When beryllia in P42/mnm, no. 136 (+2.4% biaxial strain parallel to (100)) is calculated with PET-OMat-S+D3(BJ) (machine-learned potential), the strain energy E_s is 9.972 meV atom⁻¹ and the average in-plane normal stress (+ tensile, − compressive) is 9.237 GPa.

We ran rVV10 on B4NP3 in Imm2, no. 44 (+1% biaxial strain parallel to (010)) and found that its strain energy E_s is 5.112 meV atom⁻¹ and its average in-plane normal stress (+ tensile, − compressive) is 5.355 GPa.